HSE06-D3//r2SCAN+rVV10 predicts that Al(OiPr)3 adsorbed on α-cristobalite SiO2(101) with 4.9 single silanols per nm² (molecularly adsorbed at 0.61 per nm²) (remark: the same calculation in r2SCAN+rVV10 missed its lab check; counts from the monomer, though the vapour can be largely dimers) has an adsorption energy (negative if bound) of -2.18 eV.